Simulation summary

ZrO2 in P42/nmc, -4.5% biaxial strain in the (100) plane; DFT (LDA) (remark: doubtful); hole effective mass (harmonic mean over directions): 1.254 m_e